Relaxed structures from a DFT study of an O vacancy near the interface of amorphous Al2O3 on ZnO(11-20)

They can include metastable forms and reference structures, such as a clean host or a free molecule. Learned potentials proposed many of the starting structures, and made any amorphous part.

A periodic cell (Al50O139Zn64), relaxed in r2SCAN:
253
Lattice="11.2082 0 0 0 10.4233 0 0 0 24.4161" pbc="T T T"
Zn 7.512 2.695 0.241
O 3.934 7.149 0.531
O 9.735 1.924 0.563
O 7.582 4.65 0.64
Zn 3.863 5.147 0.631
O 7.599 10.062 0.573
Zn 9.564 10.406 0.563
Zn 1.949 7.853 0.716
Zn 1.914 2.609 0.841
O 1.927 4.63 0.798
O 9.508 7.278 0.777
Zn 7.67 7.958 0.835
O 1.99 9.764 0.796
Zn 3.73 0.043 0.923
O 3.809 2.052 0.851
Zn 9.359 5.246 0.907
O 6.761 2.098 2.171
Zn 6.687 5.22 2.22
Zn 6.745 0.14 2.284
Zn 10.388 2.584 2.278
O 4.781 4.647 2.289
Zn 4.84 7.809 2.254
O 4.895 9.802 2.321
O 10.371 9.816 2.289
Zn 1.044 10.398 2.34
O 1.063 1.962 2.423
Zn 4.912 2.679 2.391
O 10.432 4.577 2.393
O 1.124 7.211 2.426
O 6.705 7.221 2.351
Zn 10.482 7.854 2.396
Zn 1.065 5.259 2.476
Zn 7.642 2.642 3.846
Zn 9.5 0.007 3.944
O 3.934 1.974 3.944
O 9.501 1.985 3.93
O 7.609 4.615 3.9
Zn 3.904 5.233 3.948
O 3.927 7.212 3.902
O 7.629 9.815 3.884
Zn 3.922 10.413 3.947
Zn 2.056 2.584 4.001
O 2.052 4.565 4.011
Zn 9.478 5.208 4.005
O 9.505 7.191 3.974
Zn 2.062 7.849 4.017
Zn 7.634 7.831 3.969
O 2.044 9.819 3.975
O 6.738 1.971 5.497
Zn 6.712 5.199 5.536
Zn 4.853 7.801 5.549
O 4.862 9.777 5.549
Zn 6.729 10.414 5.535
O 1.114 1.962 5.613
Zn 4.87 2.595 5.564
Zn 10.45 2.579 5.551
O 4.841 4.575 5.553
O 10.449 4.56 5.59
Zn 1.107 5.188 5.625
O 1.118 7.169 5.615
O 6.719 7.179 5.587
Zn 10.454 7.796 5.59
O 10.442 9.778 5.559
Zn 1.103 10.408 5.594
Zn 7.677 2.556 7.129
O 7.66 4.536 7.133
O 7.665 9.75 7.139
O 3.935 1.942 7.168
O 9.544 1.925 7.184
Zn 2.064 2.566 7.228
O 2.053 4.544 7.227
Zn 3.915 5.176 7.183
Zn 9.529 5.155 7.229
O 9.529 7.137 7.203
O 3.926 7.154 7.171
Zn 2.055 7.777 7.239
Zn 7.662 7.775 7.208
O 2.05 9.755 7.196
Zn 3.919 10.385 7.163
Zn 9.533 10.368 7.218
Zn 6.729 5.147 8.746
O 6.766 1.902 8.762
Zn 4.904 2.549 8.77
Zn 10.486 2.51 8.808
O 4.859 4.529 8.794
O 10.468 4.49 8.831
O 6.739 7.125 8.844
Zn 10.479 7.742 8.812
Zn 4.87 7.762 8.791
O 4.873 9.736 8.756
O 10.465 9.719 8.838
Zn 6.75 10.343 8.782
Zn 1.116 10.368 8.821
O 1.16 1.926 8.863
Zn 1.123 5.127 8.864
O 1.14 7.112 8.866
O 7.684 4.471 10.308
O 7.71 9.664 10.348
O 9.598 1.813 10.435
O 3.994 1.921 10.385
Zn 7.739 2.491 10.357
Zn 3.922 5.123 10.414
O 3.959 7.105 10.412
O 9.567 7.054 10.413
O 2.053 9.698 10.397
Zn 3.905 10.361 10.35
Zn 2.123 2.53 10.485
O 2.051 4.521 10.485
Zn 9.557 5.06 10.491
Zn 2.089 7.733 10.466
Zn 7.701 7.698 10.46
Zn 9.587 10.238 10.548
O 4.933 9.719 11.902
O 6.802 1.81 12.018
Zn 10.644 2.351 12.007
Zn 6.822 5.066 11.982
Zn 4.876 7.729 12.047
Zn 6.824 10.203 12.049
O 1.316 1.771 12.141
Zn 4.897 2.472 12.054
O 10.533 4.33 12.078
O 4.919 4.495 12.056
Zn 10.466 7.59 12.079
Zn 1.206 10.222 12.143
Zn 1.163 5.076 12.219
O 6.728 7.048 12.222
O 1.224 7.137 12.237
O 10.532 9.576 12.205
O 8.014 4.105 13.12
O 9.215 6.487 13.188
O 8.079 9.235 13.169
O 2.674 9.391 13.202
O 9.308 1.513 13.414
O 3.743 1.591 13.372
Al 7.758 2.421 13.412
O 2.486 4.158 13.364
O 3.763 6.763 13.396
Al 4.163 10.304 13.489
Al 9.66 4.806 13.647
Al 4.025 5.005 13.556
Al 7.846 7.538 13.575
Al 2.297 7.741 13.585
Al 2.191 2.393 13.751
Al 9.591 9.922 13.902
O 0.573 2.865 14.355
O 0.203 5.53 14.359
O 5.539 9.952 14.449
O 11.093 0.245 14.621
Al 10.395 1.939 14.842
O 6.786 1.981 14.807
O 4.913 4.212 14.84
O 9.933 8.317 14.833
O 9.518 3.699 15.086
O 1.363 8.107 15.096
Al 11.145 7.057 15.162
Al 1.263 4.332 15.323
O 7.503 7.31 15.33
Al 6.781 0.249 15.381
O 8.542 10.354 15.515
O 2.42 0.35 15.738
O 2.71 5.54 15.72
Al 0.98 9.843 15.732
O 2.511 2.975 15.769
Al 6.159 3.207 15.938
Al 3.775 4.149 16.243
O 6.857 4.845 16.248
O 4.955 7.707 16.335
Al 8.958 7.798 16.273
Al 6.28 6.512 16.429
O 10.122 1.805 16.599
O 10.29 6.655 16.651
Al 9.951 3.56 16.799
Al 3.164 1.496 16.861
O 4.652 2.679 16.92
O 0.348 4.352 16.905
Al 3.412 6.741 16.986
O 6.325 0.067 17.068
Al 9.439 0.177 17.083
O 11.072 9.725 17.239
O 7.283 2.735 17.343
O 4.538 5.375 17.455
Al 5.015 9.117 17.627
O 1.698 6.828 17.742
O 8.68 8.772 17.694
O 3.934 0.065 17.867
Al 7.403 4.564 17.915
Al 0.153 5.925 17.998
O 7.168 6.556 18.014
O 9.177 4.463 18.144
Al 7.018 1.253 18.228
O 2.147 1.603 18.437
O 3.847 7.895 18.416
O 8.672 0.728 18.617
O 2.747 4.171 18.838
Al 7.569 8.052 18.887
Al 11.062 9.058 18.917
Al 4.476 4.492 19.018
Al 1.31 3.062 19.074
O 6.133 9.078 19.144
Al 2.823 0.14 19.205
O 6.221 4.137 19.212
O 10.641 7.329 19.167
Al 2.327 7.671 19.161
O 10.841 2.432 19.277
O 1.6 9.264 19.331
O 0.374 4.791 19.439
Al 9.95 3.974 19.731
O 6.276 1.453 19.922
Al 9.684 1.332 20.052
O 8.61 2.796 20.247
O 10.368 10.031 20.259
Al 5.724 10.228 20.45
Al 6.938 3.121 20.514
O 2.141 6.661 20.505
O 8.12 7.68 20.525
Al 2.274 4.821 20.648
Al 9.768 6.912 20.687
O 3.916 10.255 20.659
O 4.142 4.752 20.757
O 1.745 3.045 20.851
O 9.442 5.182 20.95
O 6.807 4.438 21.737
O 10.992 7.558 21.807
O 6.651 9.623 21.838
O 1.419 0.176 22.028
O 10.325 1.464 21.961
Al 10.887 10.185 21.99
Al 5.215 5.088 22.088
Al 7.105 7.746 22.138
Al 1.674 1.981 22.2
O 5.431 6.842 22.162
Al 1.548 7.051 22.167
Al 3.143 10.089 22.342
O 1.841 5.255 22.375
Al 8.515 4.841 22.499
O 2.866 8.239 22.606
O 3.339 1.558 22.686
O 8.549 6.729 22.811
O 8.509 3.133 22.975
Al 10.154 2.661 23.386
Al 4.565 7.901 23.427
O 10.17 9.369 23.402
O 4.619 4.153 23.495
Al 10.216 7.553 23.52
O 6.102 1.53 23.642
O 0.855 2.795 23.556
O 4.52 9.767 23.565
Al 6.369 10.144 23.598
Al 4.556 2.373 23.666
O 10.333 4.637 23.651
Al 0.882 4.903 23.778
O 6.414 8.222 23.821
O 0.717 6.851 23.938

A periodic cell (Al100O277Zn128, charge +2), relaxed in HSE06:
505
Lattice="11.2082 10.4233 0 -11.2082 10.4233 0 0 0 24.4161" pbc="T T T"
O 7.409 9.725 0.306
Zn 7.538 13.251 0.258
Zn -3.618 13.189 0.376
O -1.508 1.708 0.528
O -7.244 7.205 0.512
Zn 9.609 10.187 0.53
O 3.884 7.289 0.553
Zn 7.693 7.717 0.578
O -3.617 9.995 0.628
Zn -1.668 10.302 0.599
O -1.633 12.307 0.552
Zn 3.887 15.632 0.645
O -3.67 4.702 0.718
Zn 3.821 5.285 0.697
Zn 1.936 2.732 0.775
O 1.845 4.722 0.766
O -1.744 7.34 0.841
Zn -3.595 7.957 0.831
Zn 1.91 7.992 0.83
O -9.216 9.812 0.796
O 2.007 9.895 0.782
O -7.412 12.483 0.799
O 3.814 12.545 0.846
Zn 1.895 13.081 0.84
O -3.522 15.13 0.751
O 1.925 15.063 0.789
O -1.59 17.811 0.806
Zn 2.032 18.34 0.815
Zn -1.905 5.324 0.947
Zn -7.478 10.505 0.895
Zn 3.751 10.546 0.958
Zn -1.787 15.789 1.057
O 6.781 12.444 2.098
Zn -0.841 2.535 2.231
O 6.71 7.241 2.172
Zn 6.752 10.479 2.189
O 1.067 2.022 2.335
O 4.744 4.683 2.323
Zn -4.56 5.259 2.301
Zn 4.844 7.849 2.284
Zn -6.367 7.864 2.288
O -6.336 9.845 2.309
O 4.889 9.832 2.326
O 10.379 9.826 2.299
O -0.821 9.855 2.333
Zn -10.156 10.456 2.334
Zn -4.477 10.607 2.296
O -4.484 12.572 2.252
Zn -0.86 12.985 2.276
O 4.759 15.073 2.304
Zn -4.561 15.63 2.268
O -0.818 4.539 2.353
O -4.526 7.242 2.374
Zn -0.767 7.893 2.448
Zn 1.047 10.439 2.369
O 1.035 12.426 2.393
Zn -6.35 13.124 2.399
Zn 4.945 13.111 2.399
O -0.737 14.98 2.425
Zn 1.003 5.279 2.494
O 1.087 7.24 2.459
Zn 1.094 15.684 2.511
O 1.154 17.63 2.452
Zn -0.675 18.308 2.476
O 7.618 9.793 3.81
Zn 7.63 13.031 3.821
O -1.713 1.978 3.899
O -3.621 4.58 3.919
O -7.285 7.226 3.912
O 3.925 7.234 3.903
Zn 7.624 7.803 3.88
O -3.598 9.837 3.9
O -7.314 12.425 3.948
O -1.727 12.429 3.937
O 3.938 12.411 3.928
Zn -3.59 13.087 3.917
O -3.608 15.07 3.931
Zn 2.014 2.606 3.981
O 2.014 4.591 4.003
Zn -1.753 5.186 4.002
Zn 3.87 5.249 3.993
O -1.727 7.174 3.998
Zn -3.587 7.854 3.991
Zn 2.054 7.859 4.05
O -9.186 9.841 3.967
O 2.046 9.833 3.976
Zn -7.304 10.439 3.955
Zn -1.733 10.449 3.981
Zn 3.922 10.43 3.978
Zn 9.482 10.428 3.952
Zn 2.052 13.014 4.001
O 2.057 14.99 4.035
Zn -1.73 15.615 4.047
Zn 3.903 15.669 3.98
O -1.713 17.6 3.972
Zn 2.068 18.295 4.058
Zn -0.783 2.579 5.548
O 6.718 7.199 5.527
O -6.372 9.79 5.55
Zn 6.731 10.393 5.503
O -4.504 12.407 5.536
O 6.734 12.376 5.473
O 1.093 1.972 5.593
O -0.781 4.559 5.585
O 4.819 4.591 5.58
Zn -4.501 5.197 5.563
Zn 1.084 5.191 5.646
O -4.501 7.178 5.595
O 1.108 7.175 5.63
Zn -6.361 7.812 5.575
Zn -0.77 7.791 5.612
Zn 4.846 7.805 5.575
O -0.776 9.777 5.572
O 4.859 9.78 5.557
O 10.421 9.776 5.555
Zn -10.126 10.417 5.599
Zn -4.503 10.425 5.559
Zn 1.093 10.403 5.609
O 1.109 12.382 5.597
Zn -6.373 13.029 5.582
Zn -0.763 13.002 5.569
Zn 4.869 13.017 5.573
O -0.762 14.983 5.617
O 4.836 14.997 5.571
Zn -4.519 15.638 5.572
O 1.101 17.6 5.623
Zn -0.775 18.218 5.61
Zn 1.103 15.618 5.651
O 7.648 9.752 7.122
Zn 7.66 12.968 7.13
O -1.676 1.925 7.18
Zn 2.035 2.567 7.231
O -3.562 4.526 7.151
O 2.031 4.548 7.238
Zn -1.694 5.149 7.241
Zn 3.895 5.176 7.229
O -1.693 7.134 7.218
O -7.299 7.158 7.181
O 3.923 7.158 7.188
Zn -3.559 7.776 7.225
Zn 7.642 7.774 7.19
O -9.183 9.764 7.195
O -3.562 9.753 7.154
O 2.048 9.754 7.199
Zn -7.312 10.393 7.176
Zn -1.694 10.367 7.233
Zn 3.919 10.383 7.186
Zn 9.517 10.368 7.226
O -7.3 12.376 7.182
O -1.685 12.35 7.184
O 3.932 12.365 7.169
Zn -3.553 12.988 7.165
Zn 2.06 12.988 7.22
O -3.57 14.972 7.158
O 2.044 14.967 7.241
Zn 3.908 15.601 7.21
O -1.699 17.563 7.211
Zn 2.048 7.775 7.261
Zn -1.698 15.58 7.254
Zn 2.039 18.208 7.256
Zn -0.742 2.512 8.82
O -0.755 4.494 8.842
O 4.833 4.54 8.84
Zn -4.492 5.144 8.77
O 6.731 7.135 8.836
Zn -0.738 7.738 8.828
Zn -6.353 7.767 8.808
Zn 4.858 7.76 8.824
O -6.361 9.742 8.763
O -0.753 9.718 8.844
O 4.864 9.735 8.777
O 10.441 9.723 8.845
Zn -4.485 10.349 8.798
Zn 6.743 10.338 8.785
Zn -10.115 10.374 8.831
Zn 1.108 10.361 8.829
O -4.471 12.333 8.782
O 1.142 12.344 8.84
O 6.76 12.324 8.768
Zn -0.739 12.936 8.809
Zn -6.335 12.979 8.795
Zn 4.898 12.971 8.784
O -0.758 14.917 8.849
O 4.845 14.952 8.816
Zn -4.504 15.577 8.78
Zn -0.752 18.168 8.83
O 1.142 1.932 8.869
Zn 1.112 5.121 8.892
O -4.485 7.125 8.851
O 1.134 7.111 8.882
Zn 1.107 15.557 8.878
O 1.119 17.542 8.872
O -3.547 4.475 10.335
O -3.563 14.906 10.346
O -1.625 1.823 10.449
O -7.262 7.11 10.425
O -1.658 7.062 10.425
O -9.18 9.706 10.402
O -3.528 9.671 10.365
O 2.054 9.698 10.4
O 7.686 9.669 10.366
Zn -7.325 10.371 10.365
Zn 3.911 10.357 10.385
O -1.646 12.242 10.422
O 3.986 12.345 10.397
O -7.229 12.356 10.413
Zn -3.506 12.924 10.382
Zn 7.722 12.917 10.378
Zn 2.119 12.962 10.438
Zn 3.915 15.554 10.445
O -1.665 17.48 10.428
Zn 2.103 2.525 10.508
O 2.037 4.523 10.515
Zn -1.673 5.064 10.504
Zn 3.912 5.119 10.488
O 3.96 7.104 10.451
Zn -3.524 7.706 10.466
Zn 2.091 7.731 10.48
Zn 7.678 7.702 10.473
Zn -1.654 10.246 10.541
O 2.041 14.947 10.491
Zn -1.686 15.487 10.503
Zn 2.079 18.166 10.472
Zn 9.563 10.251 10.559
O -6.307 9.72 11.909
Zn -0.583 2.362 12.036
Zn -4.404 5.074 12.015
O 4.918 9.711 11.95
O 6.785 12.244 12.047
Zn -0.618 12.784 11.99
Zn -4.43 15.482 12.035
O -0.697 4.34 12.089
Zn -0.751 7.603 12.08
Zn -6.346 7.731 12.068
Zn 4.87 7.713 12.101
Zn -4.421 10.216 12.067
Zn 1.193 10.22 12.129
Zn 6.808 10.209 12.07
O -4.419 12.25 12.05
O 1.271 12.207 12.083
Zn -6.336 12.906 12.099
Zn 4.885 12.91 12.072
O -0.692 14.758 12.084
O 4.899 14.93 12.095
Zn -0.764 18.025 12.086
O 1.297 1.776 12.162
Zn 1.145 5.075 12.241
O 6.729 7.046 12.245
O -4.48 7.064 12.236
O -0.692 9.594 12.198
Zn -10.027 10.23 12.151
O -6.336 14.928 12.159
Zn 1.147 15.508 12.221
O 1.2 17.556 12.232
O -0.709 20.004 12.221
O 1.214 7.152 12.253
O -3.206 4.115 13.145
O -3.197 14.536 13.141
O -1.989 6.498 13.209
O 8.046 9.234 13.205
O -3.139 9.266 13.186
O -8.564 9.376 13.199
O 2.644 9.417 13.23
O -1.983 16.922 13.237
O 2.43 4.173 13.443
O -1.895 11.949 13.422
O 9.284 11.947 13.425
O -7.497 12.008 13.384
O 3.695 12.016 13.359
Al -3.45 12.856 13.438
Al 7.743 12.858 13.437
O 2.473 14.576 13.367
O 3.74 17.187 13.399
O 3.739 6.774 13.452
Al -7.085 10.3 13.495
Al 4.14 10.316 13.52
Al 7.835 7.533 13.607
Al -3.35 7.562 13.566
Al 2.285 7.76 13.591
Al 2.141 12.822 13.609
Al -1.55 15.229 13.65
Al 4 15.435 13.603
Al 2.268 18.15 13.578
Al -1.559 4.807 13.659
Al 3.97 5.013 13.684
Al 2.168 2.383 13.8
Al -1.607 9.95 13.884
Al 9.561 9.924 13.917
O 0.53 2.865 14.352
O 0.191 5.529 14.36
O -5.683 9.95 14.416
O 0.608 13.269 14.367
O 0.209 15.934 14.366
O 5.5 9.999 14.502
O -0.141 0.246 14.623
O -0.099 10.685 14.617
O -1.26 8.348 14.804
O -4.428 12.402 14.819
Al -0.799 12.373 14.847
O 6.776 12.419 14.835
Al -0.844 1.937 14.852
O 4.913 14.608 14.854
O -1.316 18.748 14.873
O -6.369 14.638 14.957
O -1.706 3.707 15.106
Al -0.071 7.071 15.116
O 1.359 8.11 15.1
O -1.675 14.11 15.073
Al -0.111 17.466 15.14
O 1.318 18.513 15.073
Al 1.267 4.331 15.286
O -3.676 7.34 15.321
O 7.461 7.279 15.348
Al -4.421 10.649 15.326
Al 1.283 14.733 15.325
Al 6.773 10.691 15.401
O -2.649 10.373 15.508
O 8.533 10.401 15.517
O 2.472 2.922 15.745
Al -10.231 9.826 15.684
Al 0.995 9.852 15.722
O -8.776 10.727 15.682
O 2.747 15.958 15.669
O 2.704 5.527 15.768
O 2.442 10.746 15.834
O 2.495 13.423 15.893
Al -5.125 13.63 15.928
Al 6.16 13.643 15.962
O -4.346 4.853 16.24
Al -2.223 7.851 16.244
O -6.237 7.655 16.303
Al 3.786 14.567 16.251
O -4.362 15.249 16.278
Al -2.292 18.165 16.281
Al 3.66 4.097 16.436
Al -4.876 6.524 16.391
O 4.951 7.76 16.358
Al 6.225 6.483 16.482
O -1.079 1.811 16.615
O -0.904 6.688 16.618
O -1.071 12.256 16.608
O -0.949 17.036 16.638
Al -1.244 3.564 16.801
Al -8.034 11.865 16.806
Al -1.273 14.007 16.787
O 0.361 4.359 16.912
Al 3.133 11.967 16.903
O -6.57 13.009 16.885
O 0.34 14.769 16.899
Al 3.429 6.783 16.97
O -4.866 10.373 17.001
O 4.67 13.137 16.994
Al 3.433 17.132 16.952
O 6.349 10.502 17.105
Al -1.741 10.629 17.055
Al 9.458 10.587 17.064
O -0.133 9.743 17.211
O -0.092 20.171 17.217
O -4.006 13.133 17.359
O 7.32 13.189 17.358
O 4.622 5.476 17.461
O 4.507 15.764 17.478
Al -6.182 9.061 17.57
Al 5.006 9.167 17.64
O 1.726 6.872 17.739
O -2.502 8.777 17.687
O 8.705 8.799 17.657
O 1.714 17.201 17.703
O -7.257 10.432 17.803
Al -3.774 4.605 17.902
Al 0.171 5.982 17.93
Al -3.862 14.916 17.934
O -4.008 6.55 17.982
O 3.974 10.571 17.951
Al 0.164 16.321 17.951
O -4.021 17.016 18.021
Al -4.203 11.585 18.113
O -2.099 14.83 18.148
O -1.992 4.496 18.152
Al 7.062 11.704 18.227
O 2.865 4.001 18.341
O -7.365 7.866 18.368
O 3.851 7.955 18.438
O -9.082 11.929 18.397
O 2.113 12.089 18.485
O -2.538 11.156 18.574
O 8.713 11.155 18.629
Al -3.626 8.046 18.842
Al 7.591 8.101 18.833
Al 1.385 3.052 18.898
Al -0.15 9.102 18.878
O 2.731 14.615 18.946
Al -0.047 19.511 18.86
Al 4.436 4.554 18.974
Al 4.499 14.847 19.001
O -0.534 7.365 19.127
Al 2.314 7.769 19.132
O -5.1 8.99 19.113
Al -8.349 10.507 19.132
Al 1.236 13.54 19.126
O -0.473 17.799 19.088
Al 2.346 18.009 19.127
O -0.32 2.5 19.248
O 6.152 9.099 19.197
Al 2.813 10.648 19.232
O 6.277 14.602 19.218
O 1.594 9.352 19.32
O -5.042 14.593 19.286
O 0.485 4.87 19.401
O -9.536 9.201 19.358
O -0.426 12.858 19.419
O 0.236 15.221 19.408
Al -1.207 4.019 19.72
O -4.972 11.711 19.721
Al -1.376 14.39 19.754
O 6.337 11.923 19.93
Al 9.749 11.771 20.009
Al -1.617 11.724 20.067
O -0.878 10.005 20.229
O 10.52 10.055 20.215
O -2.513 2.829 20.293
O -2.723 13.206 20.298
Al -5.482 10.16 20.384
Al 5.733 10.301 20.433
Al -4.466 13.297 20.417
O 2.021 6.824 20.504
O -3.08 7.723 20.484
O 8.258 7.777 20.455
Al 7.013 13.598 20.493
O 2.208 17.003 20.485
O 3.806 4.884 20.605
Al 1.931 5.013 20.591
Al -1.424 7.016 20.635
O -7.286 10.288 20.625
Al -1.309 17.371 20.561
O 1.736 3.171 20.703
O 3.931 10.374 20.709
Al 2.425 15.189 20.713
O 4.259 15.078 20.783
O -1.668 5.274 20.916
O 1.71 13.5 20.901
O -1.853 15.718 20.949
O -4.28 4.419 21.789
O -0.249 7.695 21.798
O -4.569 9.659 21.825
O -5.4 13.574 21.801
O -0.139 17.891 21.781
O -0.946 1.347 21.924
O 6.754 9.75 21.855
Al -0.188 20.595 21.95
Al 7.274 7.937 21.951
Al -0.388 10.034 21.979
O -1.124 11.696 21.989
Al -6.882 14.405 21.98
Al 1.74 2.209 22.139
O -5.743 6.855 22.134
Al -4.118 7.808 22.093
O 1.335 10.664 22.054
O -9.642 10.792 22.092
Al 5.331 15.519 22.087
Al 1.638 17.433 22.131
Al 1.502 7.208 22.172
Al -8.062 9.939 22.204
Al 1.573 12.457 22.242
O 1.734 5.355 22.343
Al 3.098 10.211 22.343
O 1.933 15.657 22.407
Al -2.536 4.995 22.503
O -8.255 8.203 22.476
O 2.855 8.379 22.536
O -7.759 12.785 22.518
O 5.804 7.406 22.695
Al -2.287 15.572 22.676
O -2.756 6.835 22.792
O 3.245 12.05 22.772
O -2.733 17.389 22.931
O -2.518 13.902 23.012
O -2.413 3.356 23.139
Al -1.19 12.836 23.332
Al -1.041 2.367 23.367
Al -6.621 7.922 23.396
Al 4.367 8.002 23.417
O -0.855 19.739 23.356
O 0.71 2.909 23.46
O -1.063 9.305 23.456
O -6.75 9.898 23.457
Al 6.332 10.399 23.474
O 0.611 13.32 23.515
O 4.648 14.658 23.501
O -0.928 5.383 23.602
Al -1.026 7.438 23.559
O 4.607 9.819 23.577
Al -4.827 10.158 23.629
O 6.112 12.135 23.569
Al -0.793 17.897 23.555
O 4.583 4.274 23.699
Al 4.519 12.908 23.669
O -0.816 15.799 23.658
Al 0.812 5.149 23.797
O -4.868 8.292 23.807
Al -6.438 12.883 23.754
Al 0.926 15.455 23.793
O 0.846 7.067 23.925
O -4.992 11.923 23.916
O 0.979 17.409 23.911
